- BiSbSeTe2, neutral Te vacancy (next to 2 Bi and 1 Sb) in a sheet, 20-atom cell: PBEsol height between the outermost atoms 7.082 Å, mean outward shift of the defect site's first shell of neighbours -0.113 Å, largest shift of a host atom 0.292 Å
- GeSi$_{2}$N$_{4}$ [#11], (010) facet, 6.0 Å thick layer: LDA (remark: doubtful: it includes the strain energy of another functional's geometry) surface energy 2.75 J/m²
- SnGe3Se2Te2 [Pm]: SevenNet-l3i5 (machine-learned potential) bulk modulus 31 GPa
- SnGeN2 [Ima2], (010) surface, 3.9 Å film: PBE ionization potential 4.95 eV
- β-copper(II) diphosphate, (110) facet, 15.6 Å thick layer: r2SCAN (remark: doubtful: it includes the strain energy of another functional's geometry) surface energy 0.55 J/m²
- SnHfS$_{4}$ [#10], Nb dopant on a Hf site, +1.5% biaxial strain in the (100) plane ({0001} of the parent hexagonal lattice), 1 in 4 substituted: PBE+D3(BJ) lattice constant a 5.694 Å, lattice constant b 3.679 Å, lattice constant c 6.453 Å, mean distance from the doped site to its 6 nearest neighbours 2.487 Å, change in volume per atom -0.479 %
- Cr$_{3}$InO$_{4}$Cl$_{4}$ [#25], 2D slab, layer count 2: r2SCANh largest spin moment on one atom 2.511 μB
- AlRu$_{2}$Nb [#123], (110) facet, 6.5 Å thick layer: PBEsol density of states within about 0.2 eV of the Fermi level 0.748 states/eV per atom
- thorium monoantimonide (ThSb) [#225], (001) facet, 18.9 Å thick layer: PBEsol density of states within about 0.2 eV of the Fermi level 0.790 states/eV per atom
- TaTi [#65], (010) facet, 11.5 Å thick layer: PBEsol density of states within about 0.2 eV of the Fermi level 1.800 states/eV per atom
- Al$_{4}$CoRhRu$_{2}$ [#65]: PBEsol volume 12.7 Å³ per atom
- anatase (titanium(IV) oxide): PBEsol (remark: doubtful: it includes the strain energy of another functional's geometry) energy of formation -3.15 eV per atom [lab value: formation enthalpy -939.7 kJ/mol (anatase, 298 K)]
- Cd$_{3}$MgS$_{4}$ [#11], P dopant on a S site (next to 6 Cd), sublattice concentration 1/16: LAK (remark: doubtful: it includes the strain energy of another functional's geometry) substitution energy 2.68 eV
- beta-GaInO$_{3}$: PBE shear modulus (Hill average) 55.02 GPa, Young's modulus (Hill average) 144.8 GPa, Poisson's ratio (Hill average) 0.316, longitudinal speed of sound in a polycrystal 5.834 km/s, transverse speed of sound in a polycrystal 3.025 km/s, elastic Debye temperature 430.4 K
- Hf [Fm-3m], (110) surface, 4.7 Å film: PBE density of states within about 0.2 eV of the Fermi level 1.392 states/eV per atom
- AlBNSb [P3m1], (11-20) surface, 6.8 Å film: vdW-DF-cx (remark: doubtful: it includes the strain energy of another functional's geometry) surface energy 0.48 J/m²
- Bi$_{2}$Sb$_{4}$Te$_{9}$ [#12], 2D slab, 1 layer thick: LDA electron affinity 4.51 eV
- MoGeSi [I4mm]: SevenNet-l3i5 (machine-learned potential) energy of formation -0.30 eV per atom
- GaAlNi$_{2}$Na$_{4}$F$_{14}$ [#12]: optB88-vdW (remark: not the ground state) net moment 0.18 μB per atom
- cadmium diarsenide (CdAs$_{2}$) [#98], neutral interstitial As, 24-atom supercell, As-rich conditions: PBEsol defect formation energy 1.59 eV
- AsBr₃Sr₃ [Pm-3m, no. 221]: PBEsol mean electronic relative permittivity 5.016, long-wavelength refractive index (mean over directions) 2.240, birefringence (extraordinary less ordinary index) 0.000
- Si$_{4}$C$_{2}$SnGe [#6], Bi dopant on a Ge site, sublattice concentration 1/4: PBE lattice constant a 5.169 Å, lattice constant b 3.711 Å, lattice constant c 7.306 Å, mean distance from the doped site to its 3 nearest neighbours 2.444 Å, change in volume per atom 2.946 %
- epsilon-molybdic anhydride, 2D slab, layer count 2: rev-vdW-DF2 ionization potential 8.68 eV [lab value: MoO3 (Pnma): ionisation energy 9.5 eV]
- Al$_{12}$W [#204], (001) facet, 3.8 Å thick layer: PBE calculated band gap 0.00 eV